Sc4GePTe2 (No. 10); r2SCAN meta-GGA; mean Bader charge (Sc): 1.62 e; mean Bader charge (Ge): -1.95 e; mean Bader charge (P): -1.92 e; mean Bader charge (Te): -1.31 e
PtZnBi (F-43m); r2SCAN meta-GGA; volume: 21.4 Å³ per atom
Ni5SbAs (No. 123); HSE06 hybrid DFT; sizes of the largest moments within atomic spheres (Ni): 0.32 μB
CuTa2O6 (Immm); r²SCAN+U; mean Bader basin volume (Cu): 9.5 Å³; mean Bader basin volume (Ta): 9.0 Å³; mean Bader basin volume (O): 13.1 Å³
Sr3Ca4Sn4 (No. 71); r2SCAN meta-GGA; elastic constant (C44): 13.3 GPa; elastic constant (C55): 17.9 GPa; elastic constant (C66): 31.7 GPa
SrIrCuZn (No. 160); r2SCAN meta-GGA; formation energy: -0.25 eV per atom
Ca6PtTe2 (No. 189); r²SCAN+rVV10; magnetic moment: 0.00 μB per atom
Sc3RhPd2Sn3 (No. 189); r2SCAN meta-GGA; unscreened plasma energy of free electrons: 2.87 eV; least unscreened plasma energy over polarisations: 0.85 eV; lowest plasmon: 13.80 eV; sunlight absorbed by an opaque piece: 48 %; daylight through a 10 nm film: 19 %; width of hyperbolic range: 0.51 eV